Calculated properties

1. Bi$_3$O$_3$S (R-3, no. 148), (11-26) facet: DFT-r2SCAN work function φ 3.3 eV
2. W$_3$B (Cmcm, no. 63), (131) facet: DFT-r2SCAN work function φ 4.5 eV
3. CaAg3Ga2 (Cmmm), (131) surface: DFT-r2SCAN work function φ 3.9 eV
4. V$_5$Ge$_3$ (I4/mcm, no. 140), (411) facet: DFT-r2SCAN work function φ 4.3 eV
5. antiperovskite Ho$_3$InN, (110) facet: DFT-r2SCAN work function φ 2.8 eV
6. NaBa$_4$Cd$_3$ (P4/mmm, no. 123), (001) facet: DFT-r2SCAN work function φ 2.5 eV
7. Sc$_5$Ga$_3$ (C2/m, no. 12), (021) facet: DFT-r2SCAN work function φ 3.2 eV
8. Ba$_3$LaO$_4$ (C2/m, no. 12), (31-1) facet: DFT-r2SCAN work function φ 2.5 eV
9. orthorhombic SrNi$_2$P$_2$, (116) facet, NM calculation: DFT-r2SCAN work function φ 3.5 eV
10. MnNiAl$_2$ (P4/mmm, no. 123), (102) facet: DFT-r2SCAN work function φ 4.7 eV
11. MoBe (Cmcm), (021) surface: DFT-r2SCAN work function φ 4.7 eV
12. HgBi$_2$ (P-3m1, no. 164), (0001) facet: r2SCAN+rVV10 work function φ 4.0 eV
13. Ho$_4$S$_3$ (R-3m, no. 166), (0001) facet: DFT-r2SCAN work function φ 3.9 eV
14. PdSbAs (P2$_1$3, no. 198), (110) facet: DFT-r2SCAN work function φ 4.6 eV
15. Hf$_2$NbTe$_2$ (I4/mmm, no. 139), (001) facet: r2SCAN+rVV10 work function φ 4.0 eV
16. NaB$_6$ (Pm-3m, no. 221), (111) facet: DFT-PBEsol work function φ 5.2 eV
17. YPdAu$_2$ (P4/mmm, no. 123), (111) facet: DFT-r2SCAN work function φ 4.0 eV
18. TaCo$_3$ (R-3m, no. 166), (02-21) facet: DFT-r2SCAN work function φ 4.7 eV
19. Fe7Ni2 (P-3m1), (10-16) surface: DFT-r2SCAN work function φ 4.2 eV
20. ErNiSn$_4$ (Cmmm, no. 65), (100) facet, NM calculation: DFT-r2SCAN work function φ 4.1 eV
21. Mn3Pt5 (Cmmm), (110) surface: DFT-r2SCAN work function φ 4.4 eV
22. HoFeCo (Imma, no. 74), (112) facet: DFT-r2SCAN work function φ 3.6 eV
23. V$_3$Re (Fm-3m, no. 225), (211) facet: DFT-r2SCAN work function φ 4.1 eV
24. Li$_4$YAs$_2$ (R-3m, no. 166), (10-17) facet: DFT-r2SCAN work function φ 3.4 eV